Computed values

compound	space group	system	theory	remark	result
alpha-quartz SiO2	P3221	C on O's site next to a vacancy of O, net spin 1 μB at charge +3 and 0 μB at charge +2, in a metastable form at charge +2	r2SCAN meta-GGA	one charge is never the lowest (negative U); a lower electronic state was found; the pair isn't bound at some charges; an unsure charge correction; such values missed their lab check	relaxation energy in charge state +3, from the equilibrium geometry of charge state +2 2.21 eV; relaxation energy in charge state +2, from the equilibrium geometry of charge state +3 2.13 eV
the reaction ZrBr4(g) + 4/3 Si3H8(g) → ZrSi2(s) + 2 SiBr2(g) + 16/3 H2(g)	-	-	optB88-vdW//rev-vdW-DF2	this method missed its lab check, putting depositions too far uphill	reaction energy (electronic) 2.90 eV; reaction Gibbs energy at 200 °C with all gaseous species at partial pressures of 1 bar 0.00 eV; reaction Gibbs energy at 300 °C with all gaseous species at partial pressures of 1 bar -0.54 eV; reaction Gibbs energy at 400 °C with all gaseous species at partial pressures of 1 bar -1.09 eV
Ir	Fm-3m	cleavage through a sheet of Ge on Ir sites in the (111) plane, 3.91 Ge per nm² or 1 per 4 primitive cells of the plane, neutral cell, cut between atomic planes 2.22 Å apart	RPBE on rescaled r2SCAN geometries	not checked against measurements	Griffith work of fracture after relaxation (both fracture surfaces together) 3.51 J m-2
CH$_2$CCHCCH* → CH$_2$CCHCC* + H* step on a η2-CuAl(001) slab with Al/Cu termination, Miller indices referred to axes b < c < a	-	-	RPBE//rev-vdW-DF2	not checked against measurements	ΔE of reaction with adsorbates at infinite separation 0.13 eV
F⁻-assisted Ge–Si bond oxidation by H$_2$O$_2$ in water for the GeH(OH)$_2$-SiH$_3$ cluster model of SiGe	-	3 further explicit waters, etchant at 1 mol/L, its parts already together, multistep oxidation	ωB97M-V/C-PCM//B3LYP-D4	this method missed its lab check	Gibbs energy of the fifth transition state relative to the separated reactants (Ge-O forms, O-O breaks and 2 H transfers, 25 °C) 46.9 kJ/mol; free energy of the product complex with respect to the isolated reactants at 25 °C -452.6 kJ/mol
the aqueous conversion of [Ce(C6H15NO3)(H2O)5]³⁺ (tricapped trigonal prismatic, doublet, ligand bound by 3 alcohol OH and 1 amine N, protonated at coordinated alcohol O ×3) to [Ce(C6H15NO3)(H2O)5]³⁺ (capped square antiprismatic, doublet, ligand bound by 3 alcohol OH and 1 amine N, protonated at coordinated alcohol O ×3)	-	ligand, in any protonation state: triethanolamine	ωB97M-V/SMD//B3LYP-D4 with 12 explicit outer waters and a learned potential's vibrations	not checked against measurements; unsure by about 10 kJ/mol	standard Gibbs energy change (ΔG°, 25 °C) 20.0 kJ/mol
*CH$_3$OH → *CH$_3$O + *H on Ru(0001) predosed with oxygen to 5.9 atoms nm⁻²	-	1.02 nm² cell	r2SCAN+rVV10//rev-vdW-DF2	the same calculation in rev-vdW-DF2 missed its lab check on clean surfaces' barriers	E$_a$ from the adsorbed reactant 1.12 eV; transition-state energy relative to the separately adsorbed products 0.97 eV; transition-state destabilization relative to the clean surface, both energies referenced to the gas (positive = less stable) 0.02 eV
zincblende GaAs	F$\bar{4}$3m	Sn$_{Ga}$-V$_{Ga}$ pair, charge -1, spin 1/2, about C1 symmetry, nucleus: Sn with 4 As at 2.58 to 2.61 Å, part of the defect, 4.6 Å from the atom with the most spin	HSE06 hybrid DFT	probably depends on the cell's size; sensitive to the k-mesh; rough, as it's sensitive to the k-mesh; the isotropic part lacks core polarization	smallest-magnitude principal value of the ¹¹⁹Sn hyperfine tensor 9.47 MHz; principal ¹¹⁹Sn hyperfine coupling constant of intermediate magnitude 11.8 MHz; largest-magnitude principal value of the ¹¹⁹Sn hyperfine tensor 12.2 MHz
N on O's site with added H near the interface of amorphous Al2O3 on bixbyite In2O3(001)	-	2.5 Å into the bixbyite In2O3 from interface 1	HISS	one site in one model; includes a wider rearrangement of the stack; the passivant doesn't stay bonded at the defect; not checked against measurements	dissociation energy for release of a free H atom, defect charge q = +3 in both initial and final states 2.30 eV
am-Ga$_2$O$_3$	-	Ga atom (bonded to 4 O; 2.96 Å from the defect) at interstitial H (charge +1; as a hydroxyl; nearest metals Ga at 2.4 Å, Ga at 2.5 Å, Ga at 2.7 Å, Ga at 3.0 Å and Ga at 3.5 Å)	LAK on r2SCAN geometries	such values missed their lab check; a learned potential made the glass; includes a lasting rearrangement of the glass; the sign means little, as η is near 1	⁷¹Ga NMR quadrupolar coupling parameter C_Q 18.7 MHz
dissociation of adsorbed cyclo[C(CHCH)CHCHCHCH] into cyclo[C(CHC)CHCHCHCH]* and H* on Al/Ru-terminated RuAl(110)	-	-	optB88-vdW//rev-vdW-DF2	the same calculation in rev-vdW-DF2 missed its lab check	E$_a$ from the adsorbed reactant 0.68 eV
amorphous In-Ga mixed oxide with a molar In-to-Ga ratio of 1:2	-	metal with a share of the trapped electrons at an O vacancy (charge 0)	LAK on r2SCAN geometries	such values missed their lab check, which had only other elements; a learned potential made the glass; some sites may ionize in a larger cell; some sites include a lasting rearrangement of the glass	mean abs(C_Q) of ¹¹⁵In over 25 sites where the atom is In 304 MHz; lowest absolute value of C_Q(¹¹⁵In) across 25 sites occupied by indium 113 MHz; ¹¹⁵In quadrupole coupling e²qQ/h (C_Q), largest magnitude among 25 sites occupied by In 493 MHz; standard deviation (1σ) of the magnitude of the ¹¹⁵In quadrupolar coupling constant C_Q over 25 In sites 98 MHz; average absolute ¹¹⁵In quadrupole coupling constant C_Q for the 5 sites where In is bonded to 3 O 368 MHz; average absolute ¹¹⁵In quadrupole coupling constant C_Q for the 14 sites where In is bonded to 4 O 277 MHz
Co	P63/mmc	cleavage through a sheet of Bi on Co sites in the (0001) plane, 4.78 Bi per nm² or 1 per 4 primitive cells of the plane, neutral cell, cut between atomic planes 1.98 Å apart	r2SCAN+rVV10 on rescaled PBEsol geometries	not checked against measurements	Griffith work of fracture after relaxation (both fracture surfaces together) 1.892 J m-2
orthorhombic Sb$_2$Se$_3$	-	Te$_{Se}$, on the 4c site with 3 Sb neighbours at a mean 2.87 Å	r2SCAN+rVV10	-	distance between Te and its nearest neighbor Se in the +2 charge state 2.61 Å; off-centre displacement of the Te atom at charge +2 0.71 Å
reaction Co(iPr-dad)2(g) + 8 SiH2I2(g) → CoSi2(s) + 2 CH3CCH(g) + 3 C2H4(g) + 6 SiI2(g) + 4 HCN(g) + 10 H2(g) + 4 HI(g)	-	iPr-dad: 1,4-diisopropyl-1,4-diazabutadiene	rev-vdW-DF2	this method missed its lab check, putting depositions too far uphill	reaction energy (electronic) 21.91 eV; reaction Gibbs energy at 200 °C with all gaseous species at partial pressures of 1 bar 5.83 eV; reaction Gibbs energy at 300 °C with all gaseous species at partial pressures of 1 bar 2.94 eV; reaction Gibbs energy at 400 °C with all gaseous species at partial pressures of 1 bar 0.04 eV
aqueous Si-Ge scission with F⁻ as the etching species (SiF$_3$-Ge(GeH$_3$)$_3$ cluster for SiGe)	-	3 further explicit waters, etchant at 1 mol/L, associative path	LC-ωPBE-D3(BJ)/SMD//B3LYP-D4	this method missed its lab check	Gibbs free energy of INT4 relative to the separated reactants (bond broken, new group on the centre) at 25 °C 24.0 kJ/mol; ΔG (separated reactants → TS5, H transfer, T = 25 °C) 19.2 kJ/mol; free energy of the product complex with respect to the isolated reactants at 25 °C -95.1 kJ/mol